First-principles data

Within DFT-r2SCAN, Fe2Ge (space group P-3m1) is found to have a product of resistivity and electron mean free path along the least favourable axis of 12.2 ×10⁻¹⁶ Ω m² and a transport spin polarization of 53 %.
Within DFT-r2SCAN, Zr3CoSi2 (space group Pnma) is found to have a product of resistivity and electron mean free path along the least favourable axis of 59.4 ×10⁻¹⁶ Ω m².
Within DFT-r2SCAN, YMg5Rh (space group Cmcm) is found to have a product of resistivity and electron mean free path along the least favourable axis of 28.4 ×10⁻¹⁶ Ω m².
Within DFT-r2SCAN, Y2Ag3Cd3 (space group R3m) is found to have a product of resistivity and electron mean free path along the least favourable axis of 15.9 ×10⁻¹⁶ Ω m².
ZrRhZn (space group P-62m) was studied in DFT-r2SCAN, where its product of resistivity and electron mean free path along the least favourable axis equals 18.8 ×10⁻¹⁶ Ω m².
PdAu2Zn4 (space group Cmmm) was studied in DFT-r2SCAN, where its product of resistivity and electron mean free path along the least favourable axis equals 12.2 ×10⁻¹⁶ Ω m².
Cu3Ag (space group C2/m) was studied in DFT-r2SCAN, where its product of resistivity and electron mean free path along the least favourable axis equals 7.77 ×10⁻¹⁶ Ω m².
Within DFT-r2SCAN, AuSn (space group Cmcm) is found to have a product of resistivity and electron mean free path along the least favourable axis of 9.78 ×10⁻¹⁶ Ω m².